First-principles data

PBE gives the (0001) surface of hexagonal Gd2O3 in P-3m1 (6.0 Å film) an ionization energy of 5.86 eV.
LDA predicts that the (110) surface plane of SnPbS2 in P4/mmm, tetragonal (11.8 Å thick film) has an ionization energy of 4.48 eV.
Measurements on ZnTe (cubic) find an ionisation energy of 5.76 eV (298 K, photoelectric threshold). PBE+D3 gives the (11-20) surface plane of wurtzite ZnTe (8.7 Å thick film) an ionization energy of 5.32 eV.
PBE gives the (11-20) surface plane of InGa4As5 in R3m, rhombohedral (8.3 Å thick film) an ionization energy of 4.94 eV.
PW91 gives the (100) surface plane of Ga3As2Sb in C2, monoclinic (6.2 Å thick film) an ionization energy of 4.86 eV.
PBE0@PBE predicts that the (11-20) surface plane of GeSi3 in P3m1, trigonal (film thickness: 15.6 Å, termination: H) has an ionization energy of 5.09 eV.
r2SCAN predicts that the (110) surface plane of zinc blende AlP in F-43m, cubic (7.7 Å thick film) has an ionization energy of 6.06 eV.
r2SCAN+D3(BJ) predicts that a sheet of In2SeS in P63mc (1 layer) (remark: doubtful) has an ionization energy of 6.52 eV.
As measured, the (110) surface of GaP (F-43m) has an ionisation energy of 5.98 eV (single crystal, (110) face, 1x1 surface). PBE predicts that the (110) surface plane of GaP (9.7 Å thick film) has an ionization energy of 5.33 eV.
PBE gives the (001) surface plane of CsGaS2-mC16 (13.8 Å thick film) an ionization energy of 5.24 eV.
PBE+D3 predicts that the (001) surface of orthorhombic LaGaO3 in Pnma (11.0 Å film) has an ionization energy of 6.13 eV.
PBEsol gives the (010) surface plane of Sc2InY2N5 in Immm, orthorhombic (9.3 Å thick film) an ionization energy of 3.73 eV.
PBEsol gives the (100) surface of Ag2Se in P212121 (9.0 Å film) an ionization energy of 5.42 eV.
PBE predicts that the (010) surface of Cs4PdNiSb4 in C2/m (15.1 Å film) (remark: doubtful: the cells may differ in a second way, such as a distortion that only some of them made, so their differences needn't come from the stated change) has an ionization energy of 2.51 eV.
In the lab, SnO (P4/nmm) shows an ionisation energy of 4.65 eV (film, p-type, measured in air, photoelectron spectroscopy in air). LDA predicts that a 2D sheet of α-SnO (1L nanosheet) has an ionization energy of 5.62 eV.
PBEsol predicts that the (001) surface of Th2CeO6 in Immm (11.7 Å film) has an ionization energy of 4.53 eV.
HSE06@PBE predicts that the (111) surface plane of PbF2 in Fm-3m, cubic (17.0 Å thick film) has an ionization energy of 7.61 eV.
PBE+D3(BJ) gives the (11-20) surface plane of CsBiF6 in R-3, rhombohedral (12.4 Å thick film) an ionization energy of 9.52 eV.
HSE06@PBE gives a sheet of HfZrS4 in P2/m (1 layer) an ionization energy of 6.91 eV.
LDA predicts that the (110) surface plane of BeZnO2 in I-42d, tetragonal (4.5 Å thick film) has an ionization energy of 6.63 eV.
HSE06 predicts that the (100) surface plane of InGa2Sb3 in Imm2, orthorhombic (8.8 Å thick film) has an ionization energy of 4.91 eV.
PBEsol gives the (10-10) surface plane of ZrSiC2 in P63mc, hexagonal (5.7 Å thick film) an ionization energy of 3.03 eV.
HSEsol predicts that a 2D sheet of AlGaTeSe (remark: doubtful) has an ionization energy of 5.87 eV.
PBE predicts that the (11-20) surface plane of Ga3AlAs2Sb2 in P3m1, trigonal (8.4 Å thick film) has an ionization energy of 4.97 eV.